## Al-terminated Al₃Ti(110) surface with one Al atom at 4.0 Å depth replaced by Rh, rhodium relaxes away from the ideal site
rev-vdW-DF2 results
vertical position of Rh above the clean surface's outermost atoms: -3.92 angstrom
displacement Δr of Rh from its nominal lattice site: 0.84 angstrom
r(Rh–nearest Al): 2.45 angstrom
r(Rh–nearest Ti): 2.77 angstrom
q_Bader(Rh): -2.82 e
max. host atom displacement: 0.19 angstrom

## alpha-Al₂O₃, Au substituting for Al, N↑ − N↓ equivalent to 2 μB at q = 0 and 1 μB at q = -1
DD-r²SCAN results
E(0/-1) - E_VBM: 4.65 eV
E_CBM - E(0/-1): 5.50 eV

## the reaction CH3CH(CH3)OH* → CH3CH(CH3)O* + H* on Ir(111) precovered with 1.9 hfac per nm², 1.61 nm² cell, hfac: hexafluoroacetylacetonate
harmonic transition-state theory on rev-vdW-DF2 results
remark: this method missed its lab check on clean surfaces' barriers; may be too fast, as any rise to the separated fragments isn't counted
log10 k_fwd (s⁻¹) at 200 °C: 6.2
log10 k_fwd (s⁻¹) at 300 °C: 7.4
log10 k_fwd (s⁻¹) at 400 °C: 8.3

## Ni(111) (clean surface), ordered monolayer of the phosphonic acid C12H27O3P (R-PO(OH)2 → RPO3H* + ½ H2, R = dodecyl)
rev-vdW-DF2 results
remark: this kind of calculation missed its lab check
packing density with the lowest energy per molecule among 3.21, 3.85 and 4.81: 4.81 molecules/nm²

## precursor complex in the gas-phase ligand metathesis of TaH₂(CH₃O)₃ with AlH₃ giving TaH₃(CH₃O)₂ and AlH₂(CH₃O), spin multiplicity 1
ωB97X-D3(BJ) results
Al–O separation for the bond created by the reaction: 3.36 angstrom
Al-O Mayer bond order (bond formed by the reaction): 0.00

## BF3 adsorbed on fluorinated anatase TiO2(101), with 5.2 terminal F and 5.2 bridging F per nm², coverage 0.86 per nm², intact
RPBE-D3//r²SCAN+rVV10 results
remark: not checked against measurements
adsorbate binding energy Eb (more negative = stronger binding): -0.15 eV

## Ti(0001) (clean surface), ordered monolayer of the amine C10H6F17N (R-NH2 → RNH2*, R = 1H,1H,2H,2H-perfluorodecyl), 2.25 molecules per square nanometre, with 1 in the computational cell
optB88-vdW on rev-vdW-DF2 geometries results
remark: this kind of calculation missed its lab check; r2SCAN+rVV10's magnetism here may be an artefact; such changes were mostly too negative; noisy by about 0.05 eV; without spin, though the layer may be magnetic
work function shift ΔΦ on coating: -1.05 eV

## OH-terminated bixbyite Y₂O₃(111) with a bridging OH density of 3.1 nm⁻², O atom (in C5HF6O2; bonded to C, and to Y of the surface; one of 2 alike) of reacted hexafluoroacetylacetone (enol) (split into C5HF6O2 (on Y) and H (on O)), at a coverage of 0.52/nm²
r²SCAN+rVV10 results
remark: other products may be lower
O-C bond distance: 1.24 angstrom
length of the O-Y bond to the substrate: 2.39 angstrom
height relative to the topmost heavy atom of the surface before adsorption: 0.6 angstrom

## COOH adsorbed on Rh(111) precovered with 3.0 PF3 per nm², 1.01 nm² cell
rev-vdW-DF2 results
remark: this method missed its lab check on clean surfaces
formation energy w.r.t. H₂O(g) + CH₄(g) + H₂(g): 1.09 eV
ΔΔE_ads vs. clean surface (positive = weaker binding): -0.07 eV

## the reaction CH3CH(CH3)OH* → CH3CH(CH2)OH* + H* on Ru(0001) precovered with 1.3 hfac per nm², 1.59 nm² cell, hfac: hexafluoroacetylacetonate
harmonic transition-state theory on r²SCAN+rVV10//rev-vdW-DF2 results
remark: the same calculation in rev-vdW-DF2 missed its lab check on clean surfaces' barriers; any barrier to entering the layer is left out; may be too fast, as any rise to the separated fragments isn't counted
log₁₀ of the reaction probability per gas-surface collision at 300 °C, without blocking by the layer: 0.0

## cubic Sc2O3 (Ia-3), Zr on Sc's site next to a vacancy of O, charge +1, on the Sc site with 6 O at 2.08 to 2.16 Å, atom: Zr with 5 O at 2.06 to 2.15 Å, part of the defect
r²SCAN ΔSCF results
remark: such values missed their lab check, which had only other elements
ΔEB(Zr 3d) relative to Zr_Sc (q = +1): -1.03 eV
Zr 3d BE shift due to initial-state effects, relative to the Zr-on-Sc defect at q = +1: -0.37 eV
core-hole screening contribution to the Zr 3d binding-energy shift with respect to substitutional Zr_Sc with charge +1: -0.66 eV

## zircon-type ZrSiO₄, Zr-site vacancy, spin-polarized, total moment 0 μB at charge state 0 and 1 μB at charge state -1, not the lowest-energy structure but a metastable one at charge state -1
HISS results
remark: a lower electronic state was found; one charge is never the lowest (negative U); such values missed their lab check
relaxation energy in charge state 0, from the equilibrium geometry of charge state -1: 2.74 eV
relaxation energy in charge state -1, from the equilibrium geometry of charge state 0: 4.18 eV